{"compound": "Mn2Pd4As", "space_group": "P-4m2", "method": "r²SCAN", "remark": "not an altermagnet", "degree of spin polarisation of a current flowing in the best direction [%]": 0.00, "largest altermagnetic band splitting [eV]": 0.00, "mean altermagnetic band splitting [eV]": 0.000}
{"compound": "Nb2N3", "space_group": "Pnma", "method": "r²SCAN", "net magnetization [μB/atom]": 0.0}
{"compound": "tetragonal CaBeSi", "space_group": "#129", "method": "r²SCAN", "enthalpy of formation [eV per atom]": -0.3}
{"compound": "orthorhombic Ta2Ru3", "space_group": "#62", "method": "r²SCAN", "mean atomic volume [Å^3/atom]": 15}